Calculated properties

compound	functional	remark	result
Sn0.125Ge0.875/Si0.3125Ge0.5625Sn0.125, strained to Sn0.125Ge0.875 (001)	HSE06 + SOC	-	conduction band offset ΔE_c (positive if lower in Sn0.125Ge0.875) 0.191 eV; valence band offset ΔE_v (positive if lower in Si₀.₃₁₂₅Ge₀.₅₆₂₅Sn₀.₁₂₅) 0.178 eV; computed band gap of Sn0.125Ge0.875 0.268 eV; computed band gap of Si₀.₃₁₂₅Ge₀.₅₆₂₅Sn₀.₁₂₅ 0.637 eV
In₀.₈₇₅Ga₀.₁₂₅As₀.₂₅P₀.₇₅/InP₀.₅₆₂₅As₀.₄₃₇₅, strained to InP (001)	HSE06 + SOC	-	conduction band offset ΔE_c (positive if lower in In₀.₈₇₅Ga₀.₁₂₅As₀.₂₅P₀.₇₅) -0.102 eV; valence band offset ΔE_v (positive if lower in InP0.5625As0.4375) -0.135 eV; computed band gap of In₀.₈₇₅Ga₀.₁₂₅As₀.₂₅P₀.₇₅ 1.134 eV; computed band gap of InP0.5625As0.4375 0.896 eV
YScO3/Ba0.5Sr0.5Sn0.25Ge0.75O3 on Na0.5Ag0.5TaO3(001)	a dielectric-dependent hybrid + SOC	this method failed a lab check: barrier for electrons	conduction band offset ΔE_c (positive if lower in YScO₃) -4.776 eV
β-Ga1.5Al0.5O3/β-Al0.75In0.5Ga0.75O3, strained to β-Ga1.5Al0.5O3 (010)	a dielectric-dependent hybrid + SOC	-	conduction band offset ΔE_c (positive if lower in β-Ga1.5Al0.5O3) -0.608 eV; computed band gap of β-Ga1.5Al0.5O3 5.583 eV; computed band gap of β-Al₀.₇₅In₀.₅Ga₀.₇₅O₃ 4.937 eV
β-In0.25Al0.75GaO3/β-AlGaO3, strained to β-In0.25Al0.75GaO3 (2̄01)	a dielectric-dependent hybrid + SOC	-	conduction band offset ΔE_c (positive if lower in β-In0.25Al0.75GaO3) 0.286 eV; computed band gap of β-In0.25Al0.75GaO3 5.516 eV; computed band gap of β-AlGaO₃ 6.030 eV
Ca₀.₅Pb₀.₅Zr₀.₇₅Sn₀.₂₅O₃/Sr₀.₅Ba₀.₅TiO₃, strained to Ca₀.₅Pb₀.₅Zr₀.₇₅Sn₀.₂₅O₃ (001)	a dielectric-dependent hybrid + SOC	this method failed a lab check: barrier for electrons	conduction band offset ΔE_c (positive if lower in Ca₀.₅Pb₀.₅Zr₀.₇₅Sn₀.₂₅O₃) -1.810 eV
AlP₀.₁₈₇₅As₀.₈₁₂₅/GaP₀.₆₈₇₅As₀.₃₁₂₅, strained to GaAs (001)	HSE06 + SOC	-	conduction band offset ΔE_c (positive if lower in AlP0.1875As0.8125) 0.167 eV; valence band offset ΔE_v (positive if lower in GaP0.6875As0.3125) -0.470 eV; computed band gap of AlP0.1875As0.8125 1.959 eV; computed band gap of GaP0.6875As0.3125 1.656 eV
Ga₀.₅Al₀.₅As/Ga₀.₁₂₅Al₀.₈₇₅As, strained to GaAs (110)	HSE06 + SOC	-	conduction band offset ΔE_c (positive if lower in Ga0.5Al0.5As) -0.194 eV; valence band offset ΔE_v (positive if lower in Ga0.125Al0.875As) 0.212 eV; computed band gap of Ga0.5Al0.5As 1.943 eV; computed band gap of Ga0.125Al0.875As 1.961 eV
InP/In0.5Al0.5As0.5625P0.4375 on InP(001)	HSE06 + SOC	-	conduction band offset ΔE_c (positive if lower in InP) 0.405 eV; valence band offset ΔE_v (positive if lower in In₀.₅Al₀.₅As₀.₅₆₂₅P₀.₄₃₇₅) -0.068 eV; computed band gap of InP 1.384 eV; computed band gap of In₀.₅Al₀.₅As₀.₅₆₂₅P₀.₄₃₇₅ 1.721 eV
Al0.375Ga0.625As0.9375P0.0625/AlAs on GaAs(110)	HSE06 + SOC	-	conduction band offset ΔE_c (positive if lower in Al₀.₃₇₅Ga₀.₆₂₅As₀.₉₃₇₅P₀.₀₆₂₅) -0.224 eV; valence band offset ΔE_v (positive if lower in AlAs) 0.338 eV; computed band gap of Al₀.₃₇₅Ga₀.₆₂₅As₀.₉₃₇₅P₀.₀₆₂₅ 1.855 eV; computed band gap of AlAs 1.969 eV
InAs/GaSb₀.₉₃₇₅As₀.₀₆₂₅, strained to InP (001)	HSE06 + SOC	-	conduction band offset ΔE_c (positive if lower in InAs) 1.011 eV; valence band offset ΔE_v (positive if lower in GaSb0.9375As0.0625) -0.642 eV; computed band gap of InAs 0.319 eV; computed band gap of GaSb0.9375As0.0625 0.688 eV
Hg₀.₅₆₂₅Cd₀.₄₃₇₅S₀.₁₂₅Se₀.₈₇₅/CdSe, strained to ZnTe (001)	HSE06 + SOC	-	conduction band offset ΔE_c (positive if lower in Hg₀.₅₆₂₅Cd₀.₄₃₇₅S₀.₁₂₅Se₀.₈₇₅) 0.649 eV; valence band offset ΔE_v (positive if lower in CdSe) 0.264 eV; computed band gap of Hg₀.₅₆₂₅Cd₀.₄₃₇₅S₀.₁₂₅Se₀.₈₇₅ 0.469 eV; computed band gap of CdSe 1.381 eV
In₀.₈₁₂₅Al₀.₁₈₇₅As₀.₆₈₇₅Sb₀.₃₁₂₅/Al₀.₅Ga₀.₅As₀.₅Sb₀.₅, strained to GaSb (001)	HSE06 + SOC	-	conduction band offset ΔE_c (positive if lower in In₀.₈₁₂₅Al₀.₁₈₇₅As₀.₆₈₇₅Sb₀.₃₁₂₅) 0.640 eV; valence band offset ΔE_v (positive if lower in Al₀.₅Ga₀.₅As₀.₅Sb₀.₅) -0.038 eV; computed band gap of In₀.₈₁₂₅Al₀.₁₈₇₅As₀.₆₈₇₅Sb₀.₃₁₂₅ 0.424 eV; computed band gap of Al₀.₅Ga₀.₅As₀.₅Sb₀.₅ 1.026 eV
InP/Al₀.₈₇₅In₀.₁₂₅As, strained to In₀.₈₁₂₅Ga₀.₁₈₇₅P (001)	HSE06 + SOC	-	conduction band offset ΔE_c (positive if lower in InP) 0.413 eV; valence band offset ΔE_v (positive if lower in Al0.875In0.125As) 0.000 eV; computed band gap of InP 1.406 eV; computed band gap of Al0.875In0.125As 1.820 eV
GaAs/AlSb₀.₁₂₅As₀.₈₇₅, strained to GaAs (110)	HSE06 + SOC	-	conduction band offset ΔE_c (positive if lower in GaAs) 0.028 eV; valence band offset ΔE_v (positive if lower in AlSb0.125As0.875) 0.267 eV; computed band gap of GaAs 1.304 eV; computed band gap of AlSb0.125As0.875 1.599 eV
β-In₀.₂₅Al₀.₇₅GaO₃/β-Al₁.₅In₀.₂₅Ga₀.₂₅O₃, strained to β-Al₁.₂₅Ga₀.₇₅O₃ (010)	a dielectric-dependent hybrid + SOC	-	conduction band offset ΔE_c (positive if lower in β-In0.25Al0.75GaO3) 0.505 eV; computed band gap of β-In0.25Al0.75GaO3 5.682 eV; computed band gap of β-Al₁.₅In₀.₂₅Ga₀.₂₅O₃ 6.444 eV
In₀.₆₈₇₅Ga₀.₃₁₂₅As₀.₆₈₇₅P₀.₃₁₂₅/In₀.₅₆₂₅Al₀.₂₅Ga₀.₁₈₇₅As, strained to InP (001)	HSE06 + SOC	-	conduction band offset ΔE_c (positive if lower in In₀.₆₈₇₅Ga₀.₃₁₂₅As₀.₆₈₇₅P₀.₃₁₂₅) 0.181 eV; valence band offset ΔE_v (positive if lower in In₀.₅₆₂₅Al₀.₂₅Ga₀.₁₈₇₅As) 0.008 eV; computed band gap of In₀.₆₈₇₅Ga₀.₃₁₂₅As₀.₆₈₇₅P₀.₃₁₂₅ 0.792 eV; computed band gap of In₀.₅₆₂₅Al₀.₂₅Ga₀.₁₈₇₅As 0.981 eV
In₀.₃₇₅Al₀.₁₈₇₅Ga₀.₄₃₇₅As/In₀.₃₁₂₅Al₀.₆₈₇₅As₀.₄₃₇₅P₀.₅₆₂₅, strained to In₀.₀₆₂₅Ga₀.₉₃₇₅As (001)	HSE06 + SOC	-	conduction band offset ΔE_c (positive if lower in In₀.₃₇₅Al₀.₁₈₇₅Ga₀.₄₃₇₅As) 0.273 eV; valence band offset ΔE_v (positive if lower in In₀.₃₁₂₅Al₀.₆₈₇₅As₀.₄₃₇₅P₀.₅₆₂₅) 0.629 eV; computed band gap of In₀.₃₇₅Al₀.₁₈₇₅Ga₀.₄₃₇₅As 1.124 eV; computed band gap of In₀.₃₁₂₅Al₀.₆₈₇₅As₀.₄₃₇₅P₀.₅₆₂₅ 2.027 eV
AlAs/AlP₀.₆₂₅As₀.₃₇₅, strained to GaAs (001)	HSE06 + SOC	-	conduction band offset ΔE_c (positive if lower in AlAs) -0.279 eV; valence band offset ΔE_v (positive if lower in AlP0.625As0.375) 0.203 eV; computed band gap of AlAs 1.971 eV; computed band gap of AlP0.625As0.375 1.895 eV
In0.6875Al0.3125As0.3125Sb0.6875/In0.625Ga0.375As on InAs(001)	HSE06 + SOC	-	conduction band offset ΔE_c (positive if lower in In₀.₆₈₇₅Al₀.₃₁₂₅As₀.₃₁₂₅Sb₀.₆₈₇₅) -0.754 eV; valence band offset ΔE_v (positive if lower in In₀.₆₂₅Ga₀.₃₇₅As) 0.341 eV; computed band gap of In₀.₆₈₇₅Al₀.₃₁₂₅As₀.₃₁₂₅Sb₀.₆₈₇₅ 0.611 eV; computed band gap of In₀.₆₂₅Ga₀.₃₇₅As 0.197 eV
Al0.625In0.375As/In0.0625Al0.9375As0.5Sb0.5, strained to Al0.625In0.375As (001)	HSE06 + SOC	-	conduction band offset ΔE_c (positive if lower in Al0.625In0.375As) 0.135 eV; valence band offset ΔE_v (positive if lower in In₀.₀₆₂₅Al₀.₉₃₇₅As₀.₅Sb₀.₅) -0.411 eV; computed band gap of Al0.625In0.375As 1.727 eV; computed band gap of In₀.₀₆₂₅Al₀.₉₃₇₅As₀.₅Sb₀.₅ 1.451 eV
Bi0.5Y0.5ScO3/Na0.5K0.5NbO3, strained to Na0.5K0.5NbO3 (001)	a dielectric-dependent hybrid + SOC	this method failed a lab check: barrier for electrons	conduction band offset ΔE_c (positive if lower in Bi0.5Y0.5ScO3) -2.140 eV
β-Al1.25In0.5Ga0.25O3/β-Al0.5Ga1.5O3 on β-Al0.5Ga1.5O3(−201)	a dielectric-dependent hybrid + SOC	-	conduction band offset ΔE_c (positive if lower in β-Al₁.₂₅In₀.₅Ga₀.₂₅O₃) -0.185 eV; computed band gap of β-Al₁.₂₅In₀.₅Ga₀.₂₅O₃ 5.565 eV; computed band gap of β-Al₀.₅Ga₁.₅O₃ 5.554 eV
Cd0.5625Mg0.4375S/MgS0.8125Se0.1875 on Hg0.0625Zn0.9375Se(001)	HSE06 + SOC	-	conduction band offset ΔE_c (positive if lower in Cd₀.₅₆₂₅Mg₀.₄₃₇₅S) 0.842 eV; valence band offset ΔE_v (positive if lower in MgS₀.₈₁₂₅Se₀.₁₈₇₅) 0.283 eV; computed band gap of Cd₀.₅₆₂₅Mg₀.₄₃₇₅S 2.980 eV; computed band gap of MgS₀.₈₁₂₅Se₀.₁₈₇₅ 4.105 eV